Computed values

compound & space group & case & method & remark & result \\
\hline
Hf5Ge3 & P63/mcm & Ta substituting for Hf (15-fold site), 1 in 20 & rev-vdW-DF2 & - & density of states N(E) averaged over approximately EF ± 0.4 eV 0.523 states/eV per atom \\
AuI & C2/m & freestanding sheet, 4L & sX-LDA & - & conduction band minimum below the vacuum level 3.74 eV \\
Sn3PtS5Se3 & Pm & N substituting for S (site 1 of 5), 1 in 10 & r2SCAN+D3(BJ) & doubtful & substitution energy E_sub 3.02 eV \\
Ca2Pt4CuGe3 & P-4m2 & neutral germanium monovacancy (5-fold site), 30-atom supercell & r²SCAN & - & average outward displacement of the defect's nearest neighbors -0.398 Å; maximum atomic displacement in the host lattice 1.282 Å \\
NbCr & Pm-3m & - & MACE-MPA-0 (machine-learned potential) & - & VRH shear modulus G 48.29 GPa; Young's modulus (Voigt–Reuss–Hill average) 135.8 GPa; C11 426.7 GPa; C12 147.4 GPa; C44 19.15 GPa; VRH Poisson's ratio 0.406 \\
Sc3AgIn2 & P-3m1 & (10-10) slab, film 8.5 angstroms in thickness & HSEsol & doubtful: it includes the strain energy of another functional's geometry & surface energy γ 1.32 J/m2 \\
ScNiNO & Pmmm & neutral Sc vacancy, 32-atom cell & r²SCAN & - & average outward displacement of the defect's nearest neighbors 0.099 Å; maximum atomic displacement in the host lattice 0.164 Å \\
Mg2ZnCdS4 & Cm & - & PBEsol & - & mean interatomic distance between magnesium and its 4 nearest neighbouring atoms 2.441 Å \\